{"compound": "CrCsTe2(11-20) slab", "space_group": "R-3m", "system": "film thickness 8.3 Å", "method": "SevenNet-0 (machine-learned potential)", "surface energy [J/m²]": 0.2}
{"compound": "Y4Ag2InGa", "space_group": "R-3m", "system": "(11-20) surface, 10.2 Å film", "method": "DFT-HSE06", "remark": "doubtful: it includes the strain energy of another functional's geometry", "surface energy [J/m²]": 1.1}